CoSbO4 (I-4m2, #119)
functional: GGA-PBE
DOS within ~0.2 eV of E_F: 0.368 states/eV per atom
spin polarisation in the vicinity of the Fermi level: -52.13 %